Computed values

| Formula | Symmetry | Method | Mixing energy relative to ScSbS and ScSbSe in the P4/nmm structure [meV atom⁻¹] |
|---|---|---|---|
| Sc2Sb2SeS | P4mm | PBEsol | 9.301 |